DFT results

r²SCAN+rVV10 run on α-cristobalite SiO2(101) with a single-silanol density of 4.9 nm⁻², band of the antisymmetric C-H stretch of CH3 bonded to C (the higher in wavenumber of 2 such; one mode per cell) at the reacting site after the step O-MoCl4* + BEt3 → O-MoEtCl3* + BEt2Cl (earlier: MoCl5 binds at O-H and loses Cl as HCl), 1.6 nm² per periodic cell (remark: such values missed their lab check in r2SCAN+rVV10; the product may have lower forms) finished: harmonic wavenumber = 3090 cm-1, anharmonic wavenumber (Morse estimate) = 2964 cm-1, harmonic wavenumber with D in place of H = 2290 cm-1
PBEsol at r²SCAN's lattice run on HfZrO4 (space group Pc), Ta on Hf's site next to interstitial H, polar orthorhombic phase, Hf and Zr in alternate (001) planes, charge -1, C1 symmetry, local vibrational mode: the 3rd highest of 3 finished: harmonic wavenumber = 938 cm-1
GGA-PBEsol run on β-Si3N4(0001) (NH2: 6.0 nm⁻², NH: 6.0 nm⁻²), band of the rock of NH2 bonded to N (mixed with the bend of NH bonded to Mo and N; wag of NH2 bonded to two Si; one mode per cell) at the reacting site after the step N-MoF5* + N2H4 → N-MoF4(NHNH2)* + HF (earlier: MoF6 binds at N-H and loses F as HF; one surface proton had also moved), 1.5 nm² per periodic cell (remark: such values missed their lab check in r2SCAN+rVV10; the product may have lower forms) finished: harmonic wavenumber = 1165 cm-1
RPBE at r²SCAN's lattice run on wurtzite GaN (space group P63mc, no. 186), iron-on-gallium substitution adjacent to a phosphorus-on-nitrogen substitution, charge 0, C3v symmetry, local vibrational mode: the highest of 2, 2-fold degenerate, in a phonon gap (remark: its lab check passed, but had no case like this) finished: harmonic wavenumber = 449 cm-1
HSE06 at r²SCAN's lattice run on 4H-SiC (space group P63mc), Be on Si's site next to P on Si's site, 4H polytype, charge 0, C1 symmetry, local vibrational mode: the highest of 3, mostly of atoms other than the defect's P and Be, in a phonon gap (remark: its lab check passed, but had no case like this) finished: harmonic wavenumber = 725 cm-1
RPBE at r²SCAN's lattice run on zinc-blende ZnS (space group F-43m, no. 216), aluminum-on-zinc substitution adjacent to interstitial hydrogen, charge 0, C3v symmetry, local vibrational mode: the highest of 5, mainly a stretch of Al-H finished: harmonic wavenumber (64-site cell, one k-point) = 1626 cm-1
RPBE at r²SCAN's lattice run on sphalerite ZnTe, zinc monovacancy adjacent to interstitial hydrogen, charge -1, C3v symmetry, local vibrational mode: the 2nd highest of 2, a bend or wag of H across its bond to Te, 2-fold degenerate finished: harmonic wavenumber (64-site cell, one k-point) = 389 cm-1
r²SCAN+rVV10 run on amorphous InGaZnO4 with 6.9 OH per nm², band of the antisymmetric C-H stretch of CH3 bonded to C (4 modes per cell) at the reacting site before the step O-H* + O-SiH2(NEt2)* → (O)2SiH2* + HNEt2 (earlier: SiH2(NEt2)2 binds at O-H and loses NEt2 as HNEt2), 1.2 nm² cell (remark: such values missed their lab check in r2SCAN+rVV10; one small patch, and a learned potential made the glass) finished: harmonic wavenumber (intensity-weighted mean) = 3096 cm-1, anharmonic wavenumber (Morse estimate) = 2968 cm-1, harmonic wavenumber with D in place of H = 2293 cm-1